## ZrTa3Ga2 (space group Fmm2), (110) surface, 4.5 Å film
PET-OMAD-S (machine-learned potential) results
surface energy γ: 2.05 J m-2

## Cd4ZnSeTe4 (space group R3m)
SevenNet-0 (machine-learned potential) results
elastic constant C$_{44}$: 9.54 GPa
Poisson's ratio (Voigt–Reuss–Hill average): 0.369
longitudinal wave speed c$_{L}$ in a polycrystal: 3.011 km s⁻¹
S-wave velocity of the polycrystalline material: 1.373 km s⁻¹
Θ$_{D}$ (elastic): 142.6 K

## Ti$_{2}$Ag$_{5}$(110) surface (space group I4/mmm), 6.1-Å-thick slab
PBEsol results
surface energy γ: 1.54 J m-2

## Zn$_{2}$CuAl$_{2}$Te$_{6}$ (space group P1)
r2SCAN results
E$_{form}$: -0.44 eV per atom

## Sr2CuSi2O7 (space group P-421m)
PBEsol results
theoretical largest eigenvalue gap in the neighborhood of the Fermi level: 2.194 eV
theoretical gap between the highest occupied and lowest unoccupied levels: 0.217 eV

## Ti4C3O (space group R-3m), neutral N interstitial, 32-atom cell
r2SCAN results
largest displacement magnitude among host-lattice atoms: 0.264 angstrom

## Ag5InF8 (space group I-4), neutral Ag vacancy (4-fold site), 28-atom cell, from the pure elements
SCAN+rVV10 results
remark: doubtful: it includes the strain energy of another functional's geometry
E$_{f}$: 1.06 eV

## Zr$_{2}$Ta$_{2}$MoC$_{5}$ (space group C2/m), neutral Zr vacancy (V$_{\mathrm{Zr}}$), 30-atom supercell, referenced to the pure elements
r2SCAN results
E$_{f}$: 5.77 eV